Calculated properties

BaPd6Au6 in No. 71 by DFT (r2SCAN) -> avg. Bader vol. (Ba) 22.5 Å^3, avg. Bader vol. (Pd) 16.2 Å^3, avg. Bader vol. (Au) 19.5 Å^3
SrPt2CuSi2 in No. 164 by DFT (r2SCAN) -> avg. Bader vol. (Sr) 18.8 Å^3, avg. Bader vol. (Pt) 25.7 Å^3, avg. Bader vol. (Cu) 11.2 Å^3, avg. Bader vol. (Si) 13.8 Å^3
MnAlF5 in No. 71 by r2SCAN+U -> avg. Bader vol. (Mn) 10.5 Å^3, avg. Bader vol. (Al) 3.0 Å^3, avg. Bader vol. (F) 14.4 Å^3
ScZrNi2Sb2 in I-42d by DFT (r2SCAN) -> avg. Bader vol. (Sc) 11.4 Å^3, avg. Bader vol. (Zr) 14.9 Å^3, avg. Bader vol. (Ni) 15.9 Å^3, avg. Bader vol. (Sb) 27.5 Å^3
Mg3PtAl3Ge2 in No. 189 by DFT (r2SCAN) -> avg. Bader vol. (Mg) 6.2 Å^3, avg. Bader vol. (Pt) 39.8 Å^3, avg. Bader vol. (Al) 9.0 Å^3, avg. Bader vol. (Ge) 36.0 Å^3
Cs4Sr3F10 in I4/mmm by DFT (r2SCAN) -> avg. Bader vol. (Cs) 37.1 Å^3, avg. Bader vol. (Sr) 16.3 Å^3, avg. Bader vol. (F) 18.2 Å^3
Sc3Cu2Ga9 in No. 71 by DFT (r2SCAN) -> avg. Bader vol. (Sc) 12.2 Å^3, avg. Bader vol. (Cu) 14.8 Å^3, avg. Bader vol. (Ga) 18.2 Å^3
Ca7In3O2 in No. 65 by DFT (r2SCAN) -> avg. Bader vol. (Ca) 15.1 Å^3, avg. Bader vol. (In) 48.0 Å^3, avg. Bader vol. (O) 16.6 Å^3